We ran ωB97M-V/SMD//B3LYP-D4 on the aqueous cleavage of the In-O bond of In(OH)2(H2O)-OGa(OH)2(H2O) (a cluster model of an oxide of In, Ga, Zn or Sn, such as IGZO or ITO) by oxalic acid (3 extra explicit H2O, [etchant] = 1 M, incoming ligand coordinates to the metal first) (remark: this method missed its lab check; the change with temperature is unreliable; the metal has fewer neighbors than in many solids, so may react far more easily than its film; the metal may hold too few waters; ωB97M-V's barriers on metals are below measured ones; forms with a further bridge, which can be much lower, were left out) and found that its largest free energy barrier at 80 °C measured from the reactants or any preceding minimum is 73.5 kJ mol⁻¹ and its log10 of the pseudo-first-order Eyring rate constant per bond in s⁻¹ at 80 °C and 1 mol/L etchant is 2.0.
When interstitial N in rhombohedral Sb2Te3 (R-3m) is calculated with DD-RSH-CAM (remark: an unsure finite-size correction; a lower state may be missing; spin-orbit coupling matters here, and is left out; a charge may not be stable; this method missed its lab check), the (-/3-) defect level above the top of the valence band is 0.20 eV and the (-/3-) defect level below the bottom of the conduction band is 0.08 eV.
When the hcp Ru(0001) / P63/mmc Al3Ir(11-20) junction (bottom-up sequence, lattice matching 17:2 (surface cells), largest strain 2.5%, in-plane rotation of close-packed rows 9° per successive crystal) is calculated with LAK + Landauer transport (remark: the same calculation in r2SCAN missed its lab check on sharp joins of pure metals; an idealized interface; sensitive to the cell, as the crystal has few channels), the areal resistance is 6.33 fΩ m², the R̄ (incident from bottom Ru) is 93.5 %, the R̄ for electrons incident from the upper Al$_{3}$Ir is 44.5 % and the conductance per area from the Landauer formula is 0.1089 ×10¹⁵ S/m².
We ran rev-vdW-DF2 on CH$_{3}$ on Ir(111) (1.03 nm² surface supercell) and found that its E$_{ads}$ per adsorbate at 10.7 nm⁻² (average, negative = bound) is -1.74 eV.
We ran B2GP-PLYP-D3(BJ)//ωB97X-D3(BJ) on the gas-phase dissociative ionization e⁻ + CHBrI2 → CHBrI⁺ + I + 2 e⁻ (remark: this method's mean absolute error is over its lab check's limit) and found that its thermochemical threshold at 0 K is 9.77 eV.
We ran r2SCAN+rVV10 on the band of the N-H stretch of hydrogen-bonded NH3 bonded to Al (the higher in wavenumber of 2 such; 3 modes per cell) on AlN(0001) with Al on-top site coverages θ(NH$_{2}$) = 0.75 and θ(NH$_{3}$) = 0.25 (1.0 nm² supercell) (remark: the slab has an unscreened polarization field) and found that its average length of the bonds undergoing the stretching vibration is 1.029 Å, its longitudinal Cartesian force constant between the bonded atoms is 34.7 eV/Å² and its H···N hydrogen bond distance is 1.99 Å.
We ran PBEsol on r2SCAN+rVV10 geometries on a shorted capacitor of polar (Pca21) Hf0.5Zr0.5O2 (001) between Mo(110) electrodes (8 cation planes thick, ordered alloy, bcc Mo strained to fit the film, abrupt single-domain model, polarization counted from cubic fluorite, with Al in place of all the outermost cations and 1/2 O removed for each outermost cation at its top interface, at the bottom electrode) (remark: the same calculation in r2SCAN+rVV10 missed its lab check; includes any change in the interface's bonding) and found that its electron barrier change ΔΦ$_{n}$ upon polarization switching (away from the electrode minus toward it) is 0.10 eV.
When a Zn atom (bonded to 4 O; to 5 O without the defect; 2.31 Å from the defect) at an O vacancy holding one H (charge -1; as H on metal; the missing O was bonded to 3 In and 1 Zn; nearest metals In at 2.2 Å, In at 2.2 Å, Zn at 2.3 Å, In at 2.3 Å and Ga at 3.2 Å) in In-Ga-Zn oxide (amorphous, 4:2:3 metal atomic ratio) is calculated with r²SCAN (remark: not checked against measurements; a learned potential made the glass; it may ionize in a larger cell; metals trap two of the electrons, and in HSE06 such forms are almost never as stable as charge +1; without the cell's charged background, about 0.2 eV higher per unit of positive charge; with the core hole its sign may differ), the initial-state chemical shift of the Zn 1s binding energy from its mean in the defect-free film is 0.07 eV and the defect-induced initial-state shift in the Zn 1s binding energy of the same atom is 0.60 eV.